HSE06 hybrid DFT gives Cd1 F3 H2 N1 Zn1 (space group P2_1) a calculated least direct gap of 4.47 eV, a calculated band gap with spin-orbit coupling of 4.42 eV, a density of 3.95 g/cm³ and an energy above competing phases of 28 meV/atom.